First-principles data

When Ag5Zn (P-6m2, hexagonal) is calculated with PET-MAD-S 1.6 (machine-learned potential), the average volume per atom is 17 Å³/atom.
We ran DFT-HSE06 on Rb2BaCd2O4 (C2/m) (on the lattice of Cs2BaCd2O4) and found that its computed min. direct gap is 2.668 eV.
When CsRb2InBr3Cl (Pm, monoclinic) (-1.6% biaxial strain parallel to (001)) is calculated with SevenNet-l3i5 (machine-learned potential), the average volume per atom is 42 Å³/atom.
We ran DFT-PBEsol on TaNi (P4/nmm) and found that its B0 is 230 GPa.
We ran DFT-PBEsol on Ir3Au (Cmmm, orthorhombic) and found that its average volume per atom is 15 Å³/atom.
When wurtz-stannite Ag2CdSiS4 is calculated with PET-OMAD-S+D3(BJ) (machine-learned potential), the average volume per atom is 21 Å³/atom.
When Nb2Pt (I4/mcm, tetragonal) (at a pressure of 12 GPa) is calculated with DFT-PBEsol, the density of electronic states g(E) within roughly 0.2 eV on either side of the Fermi level is 0.940 states/eV per atom.
We ran DFT-HSE06 on Hf2NiSi2 (Immm, orthorhombic) and found that its computed VBM–CBM gap is 0.0 eV.